PBEsol gives Ga$_3$Al$_3$N$_4$P$_2$ in Cm ((001)-plane biaxial strain: -1.2%) a density of states within about 0.4 eV of the Fermi level of 0.039 states/eV per atom, an energy relative to the unstrained cell of 2.972 meV/atom and a mean in-plane stress, positive in tension of -2.888 GPa.